Simulation summary

Task: estimate the r2SCAN meta-GGA result for Cu₆GeZn₆ [I4/mmm, tetragonal].
Answer: formation energy per atom -0.04 eV/atom

Q: What does MS2 give for CuH₄Y₃ [P4/mmm, tetragonal]?
A: The formation energy per atom is -0.65 eV/atom.

Q: What does r2SCAN meta-GGA give for AgCd3 [Pm-3m]?
A: The formation energy per atom is -0.01 eV/atom.
As measured, AgCd3 (P63/mmc) has a formation enthalpy of -20 kJ/mol (298 K).

Task: estimate the r2SCAN meta-GGA result for NaSrS [P4/nmm].
Answer: formation energy per atom -1.53 eV/atom

Task: estimate the r2SCAN+rVV10 result for GaIn₁₅N₁₆O₄Zn₄ [P1, triclinic].
Answer: formation energy per atom -0.45 eV/atom

Q: What does r2SCAN meta-GGA give for CaCu₄P₂ [Cmmm, orthorhombic]?
A: The formation energy per atom is -0.46 eV/atom.

Q: What does HSEsol give for Li4MgPtS4 [P-1] (no spin)?
A: The formation energy per atom is -1.22 eV/atom.

Task: estimate the r2SCAN meta-GGA result for NbO(PO4) [Cc].
Answer: formation energy per atom -2.68 eV/atom

Task: estimate the r2SCAN meta-GGA result for BeN₂Sn [Pna2₁, orthorhombic].
Answer: formation energy per atom -0.46 eV/atom

Task: estimate the r2SCAN meta-GGA result for K₂O₅Ti₂ [C2/m, monoclinic].
Answer: formation energy per atom -2.91 eV/atom

Q: What does r2SCAN+rVV10 give for Ba₂Bi₂Sn [Immm, orthorhombic]?
A: The formation energy per atom is -0.87 eV/atom.

Q: What does DFT (PBEsol) give for C₃SnTi₄ [P6₃/mmc, hexagonal]?
A: The formation energy per atom is -0.88 eV/atom.

Q: What does r2SCAN meta-GGA give for Ga₂La₃Pd₆ [Im3̄m, cubic]?
A: The formation energy per atom is -0.84 eV/atom.

Q: What does r2SCAN+rVV10 give for Al₂CdN₄Si [Cmc2₁, orthorhombic]?
A: The formation energy per atom is -1.13 eV/atom.

Q: What does r2SCAN+rVV10 give for Li2MgGeTe4 [I-4]?
A: The formation energy per atom is -0.70 eV/atom.

Q: What does r2SCAN meta-GGA give for IrSbTh [P6̄2m, hexagonal]?
A: The formation energy per atom is -0.89 eV/atom.

Task: estimate the r2SCAN meta-GGA result for KInTe [Pnma].
Answer: formation energy per atom -0.74 eV/atom

Task: estimate the HSE06+D3 result for NbOTe₂Y [R3̄m, rhombohedral].
Answer: formation energy per atom -1.80 eV/atom

Task: estimate the r2SCAN+rVV10 result for OsSeTe [P2₁/c, monoclinic].
Answer: formation energy per atom -0.12 eV/atom

Q: What does r2SCAN+U give for AlNb₄O₁₆V₃ [Pmm2, orthorhombic]?
A: The formation energy per atom is -2.90 eV/atom.

Q: What does r2SCAN meta-GGA give for H₄Li₂Pt [I4/mmm, tetragonal]?
A: The formation energy per atom is -0.48 eV/atom.

Task: estimate the r2SCAN+rVV10 result for Co₂Hf₂SnTe [P4̄m2, tetragonal].
Answer: formation energy per atom -0.59 eV/atom

Task: estimate the r2SCAN meta-GGA result for BaGaNO [Cmce, orthorhombic].
Answer: formation energy per atom -1.53 eV/atom

Task: estimate the r2SCAN meta-GGA result for Bi₃InPt₄ [P6̄m2, hexagonal].
Answer: formation energy per atom -0.36 eV/atom

Q: What does r2SCAN meta-GGA give for Sc15W8Ru24N12 [P-3]?
A: The formation energy per atom is -0.91 eV/atom.

Q: What does r2SCAN meta-GGA give for Cl₂Cs₃F₆Li₂Sc [P3̄m1, trigonal]?
A: The formation energy per atom is -3.20 eV/atom.

Q: What does r2SCAN meta-GGA give for Sb₄Th₃ [I4̄3d, cubic]?
A: The formation energy per atom is -1.11 eV/atom.

Q: What does PBE0 give for B₂Cs₂O₁₂RbTa₃ [Cm, monoclinic]?
A: The formation energy per atom is -2.67 eV/atom.

Q: What does r2SCAN+rVV10 give for Ga₂Sb₄SiZn [I4̄, tetragonal]?
A: The formation energy per atom is -0.10 eV/atom.

Q: What does r2SCAN meta-GGA give for MgO₃Zn₂ [P6₃mc, hexagonal]?
A: The formation energy per atom is -2.05 eV/atom.

Task: estimate the r2SCAN+rVV10 result for KTlBi2 [P-3m1].
Answer: formation energy per atom -0.18 eV/atom

Task: estimate the r2SCAN+U result for spinel CaCr₂O₄.
Answer: formation energy per atom -2.64 eV/atom
In the lab, CaCr2O4 (phase not stated) shows a formation enthalpy of -1830 kJ/mol (298 K).